DFT results

Crystal & Space group & Case & Functional & Remark & Formation energy [eV] \\
\hline
Sc$_{2}$IrPtIn$_{4}$ & No. 38 & $\mathrm{V_{Sc}}^{0}$ center (next to 2 Ir), 24-atom cell, from the pure elements & r2SCAN & - & 2.69 \\
TiAl$_{3}$N$_{4}$ & No. 139 & $\mathrm{V_{Al}}^{0}$ center (site 1 of 2), 40-atom cell, from the pure elements & PBEsol & - & 1.15 \\
LaZn$_{4}$ & No. 63 & $\mathrm{V_{La}}^{0}$ center, 30-atom cell, Zn-rich & BEEF-vdW & doubtful: it includes the strain energy of another functional's geometry & 1.63 \\
CaZnSn & No. 216 & $\mathrm{V_{Sn}}^{0}$ center, 24-atom cell, from the pure elements & LDA & doubtful: it includes the strain energy of another functional's geometry & 2.78 \\
CaYPd6 & P-6m2 & neutral Ca interstitial, 24-atom cell, from the pure elements & optB88-vdW & doubtful: it includes the strain energy of another functional's geometry & 3.48 \\
TiMoMn$_{4}$ & No. 216 & $\mathrm{V_{Ti}}^{0}$ center, 24-atom cell, from the pure elements & r2SCAN & - & 3.67 \\
W$_{2}$SnS$_{4}$Se$_{2}$ & - & $\mathrm{V_{W}}^{0}$ center (next to 3 S and 3 Se) in a sheet, 27-atom cell, from the pure elements & LDA & doubtful: it includes the strain energy of another functional's geometry & 4.56 \\
Mg$_{3}$AuAg$_{2}$ & No. 164 & $\mathrm{Ag_{Au}}^{0}$ center, 36-atom cell, from the pure elements & r²SCAN+SOC & doubtful: it includes the strain energy of another functional's geometry & 0.92 \\
Mg$_{2}$PdGa$_{8}$ & No. 123 & $\mathrm{V_{Ga}}^{0}$ center (site 3 of 3), 33-atom cell, from the pure elements & PBEsol & - & 0.61 \\
Li$_{2}$CaPbCl$_{6}$ & No. 146 & $\mathrm{Pb_{Li}}^{0}$ center (site 2 of 2), 30-atom cell, from the pure elements & MACE-MPA-0 (machine-learned potential) & - & 2.77 \\
PtPd12Bi3 & P4/mmm & neutral Pd vacancy (site 1 of 5), 32-atom cell, from the pure elements & MS-B86bl & doubtful: it includes the strain energy of another functional's geometry & 1.60 \\
Sc$_{4}$GaC$_{2}$Sb & No. 187 & $\mathrm{V_{C}}^{0}$ center, 32-atom cell, from the pure elements & MS1 & doubtful: it includes the strain energy of another functional's geometry & 1.56 \\